First-principles data

Crystal & System & Theory & Remark & Result \\
\hline
N$_{2}$(ads) on a-SiO$_{2}$, OH site density 4.1 /nm² & molecularly adsorbed at 0.69 per nm² & HSE06-D3//r2SCAN+rVV10 & the same calculation in r2SCAN+rVV10 missed its lab check; one small patch, and a learned potential made the glass; the surface is metastable, as it has a lower form & electronic adsorption energy ΔE$_{ads}$, exothermic negative -0.26 eV \\
WOCl4 adsorbed on fluorinated α-Al2O3(0001), with 15.3 bridging F per nm² & coverage 0.73 per nm², intact & r2SCAN+rVV10 & not checked against measurements & electronic adsorption energy ΔE$_{ads}$, exothermic negative -0.47 eV \\
acetone adsorbed on fluorinated monoclinic HfO2(-111), with 18.3 F per nm² & coverage 0.76 per nm², intact & rev-vdW-DF2//r2SCAN+rVV10 & not checked against measurements; the surface is metastable, as it has a lower form; a bond of the surface opens & electronic adsorption energy ΔE$_{ads}$, exothermic negative -1.23 eV \\
AsH$_{3}$/NiAl(110) adsorption system with a bare substrate & molecularly adsorbed at 1.08 per nm² & vdW-DF2 & the same calculation in r2SCAN+rVV10 missed its lab check; at best metastable, as a reacted form is lower in r2SCAN+rVV10 & electronic adsorption energy ΔE$_{ads}$, exothermic negative -0.16 eV \\
β-Si$_{3}$N$_{4}$(0001) surface bearing 6.0 NH$_{2}$ and 6.0 NH per nm², with adsorbed CF & molecularly adsorbed at 0.67 per nm² & HSE06-D3//r2SCAN+rVV10 & not checked against measurements; at best metastable, as a reacted form is lower in r2SCAN+rVV10 & electronic adsorption energy ΔE$_{ads}$, exothermic negative -1.24 eV \\
H$_{2}$O on bare NiSi(010), Miller indices referred to the Pnma cell with b as the short axis & molecularly adsorbed at 0.89 per nm² & vdW-DF2 & not checked against measurements; the thin slab distorts; the surface is metastable, as it has a lower form & electronic adsorption energy ΔE$_{ads}$, exothermic negative -0.28 eV \\
SiHMe3 adsorbed on Si(100)-(2×1), with one H on each dimer atom & coverage 0.85 per nm², intact & r2SCAN+rVV10 & not checked against measurements & electronic adsorption energy ΔE$_{ads}$, exothermic negative -0.30 eV \\
NH$_{3}$ on H-terminated Ge(111), all top-layer Ge dangling bonds capped by H & molecularly adsorbed at 0.80 per nm² & HSE06-D3//r2SCAN+rVV10 & not checked against measurements & electronic adsorption energy ΔE$_{ads}$, exothermic negative -0.15 eV \\
H$_{2}$ on pristine cubic (bixbyite) In$_{2}$O$_{3}$(111) & molecularly adsorbed at 0.56 per nm² & r2SCAN+rVV10 & - & electronic adsorption energy ΔE$_{ads}$, exothermic negative -0.14 eV \\
O$_{2}$ on a fluorinated rutile SnO$_{2}$(110) slab with 4.7 terminal and 4.7 bridging F per square nanometre & molecularly adsorbed at 0.78 per nm² & HSE06-D3//r2SCAN+rVV10 & not checked against measurements; the gap nearly closes, so it's sensitive to the cell and method; depends on the slab's thickness & electronic adsorption energy ΔE$_{ads}$, exothermic negative -0.11 eV \\
hexafluorobutadiene adsorbed on bare AlN(10-10) & molecularly adsorbed at 1.08 per nm² & ωB97M-V//r2SCAN+rVV10 & not checked against measurements; at best metastable, as a reacted form is lower in r2SCAN+rVV10 & electronic adsorption energy ΔE$_{ads}$, exothermic negative -3.14 eV \\
(CH3)3CNH2 adsorbed on Rh(111) precovered with 7.9 NH per nm² & 1.01 nm² cell & optB88-vdW//rev-vdW-DF2 & the same calculation in rev-vdW-DF2 missed its lab check on clean surfaces & adsorbate binding energy (negative = attractive) -0.68 eV \\
Ir(111) with adsorbed CF and no other surface species or termination layer & molecularly adsorbed at 0.98 per nm² & r2SCAN+rVV10 & this method missed its lab check & electronic adsorption energy ΔE$_{ads}$, exothermic negative -5.48 eV \\
SiH3(NMe2) adsorbed on Si0.5Ge0.5(100), with OH on each dimer's Si and H on its Ge, on alternate sides of the row & molecularly adsorbed at 0.82 per nm² & rev-vdW-DF2//r2SCAN+rVV10 & not checked against measurements; one random arrangement of the alloy & electronic adsorption energy ΔE$_{ads}$, exothermic negative -0.67 eV \\
Ru(10-15) with adsorbed CH$_{3}$CH(CH$_{3}$)CH(CH$_{3}$)CH$_{3}$ & - & optB88-vdW//rev-vdW-DF2 & the same calculation in rev-vdW-DF2 missed its lab check & adsorbate binding energy (negative = attractive) -0.97 eV; formation energy referenced to gas-phase CH$_{4}$ and H$_{2}$ 2.21 eV \\
Co(0001) with adsorbed POF$_{3}$ & - & r2SCAN+rVV10//rev-vdW-DF2 & the same calculation in rev-vdW-DF2 missed its lab check; some starts fell apart, so it may be short-lived & adsorbate binding energy (negative = attractive) -0.49 eV; reaction energy of formation from gaseous H$_{2}$O, PH$_{3}$, HF and H$_{2}$ -2.53 eV \\
HfCl4 adsorbed on fluorinated anatase TiO2(101), with 5.2 terminal F and 5.2 bridging F per nm² & coverage 0.86 per nm², intact & ωB97M-V//r2SCAN+rVV10 & not checked against measurements & electronic adsorption energy ΔE$_{ads}$, exothermic negative -0.57 eV \\
atomic O adsorbed on bare C54-TiSi2(001) & coverage 0.64 per nm² & RPA@PBEsol//r2SCAN+rVV10 & not checked against measurements; the thin slab distorts; the surface is metastable, as it has a lower form & electronic adsorption energy ΔE$_{ads}$, exothermic negative -6.30 eV \\
H$_{2}$ adsorbed on Mo(110) with a precoverage of 1.8 CH$_{2}$CHCH$_{2}$ nm⁻² & 1.12 nm² of surface per periodic cell & rev-vdW-DF2 & this method missed its lab check on clean surfaces & adsorbate binding energy (negative = attractive) -0.39 eV \\
adsorbed CH$_{2}$F$_{2}$ on clean CoSi$_{2}$(111) with a Si–Co–Si triple layer as the outermost layer & molecularly adsorbed at 0.91 per nm² & r2SCAN+rVV10 & not checked against measurements & electronic adsorption energy ΔE$_{ads}$, exothermic negative -0.21 eV \\
Al(CH3)I2 adsorbed on Cu(111) & - & RPBE//rev-vdW-DF2 & the same calculation in rev-vdW-DF2 missed its lab check & adsorbate binding energy (negative = attractive) -0.86 eV; formation energy relative to Al(s), CH$_{4}$(g), HI(g) and H$_{2}$(g) -2.10 eV \\
trimethyl(pyrrolidino)silane adsorbed on hydroxylated monoclinic ZrO2(-111), with 4.5 bridging OH per nm² & coverage 0.75 per nm², intact & r2SCAN+rVV10 & not checked against measurements & electronic adsorption energy ΔE$_{ads}$, exothermic negative -1.03 eV \\
SiH$_{2}$F$_{2}$* on Si-terminated NiSi$_{2}$(111) & - & rev-vdW-DF2 & this method missed its lab check & adsorbate binding energy (negative = attractive) -0.22 eV; E$_{form}$ (ref. HF(g), SiH$_{4}$(g), H$_{2}$(g)) -2.69 eV \\
Si2H6 adsorbed on 4H-SiC(0001), with one H on each top Si atom & coverage 1.02 per nm², intact & rev-vdW-DF2//r2SCAN+rVV10 & not checked against measurements & electronic adsorption energy ΔE$_{ads}$, exothermic negative -0.22 eV \\